Benchmark for Cd(NO3)2·4H2O (Fdd2)

Formation energy. Calculations give -0.894 eV/atom with r2SCAN+rVV10. Experiment gives -1649 kJ/mol for Cd(NO3)2(H2O)4, or -0.8138 eV/atom (formation enthalpy, orthorhombic, 298 K) and -394.23 kcal/mol for Cd(NO3)2(H2O)4, or -0.81407 eV/atom (formation enthalpy).

Density. Calculations give 2.69 g/cm³ with r2SCAN+rVV10. Measurements give 2.45 g/cm³.